First-principles data

We ran r2SCAN+rVV10 on AlCl3 on amorphous SiO2 with 4.1 OH/nm² (coverage 0.69 per nm², intact) (remark: one small patch, and a learned potential made the glass; the surface is metastable, as it has a lower form) and found that its net Bader charge of the adsorbate is 0.04 e and its adsorption-induced vacuum level shift is 0.59 eV.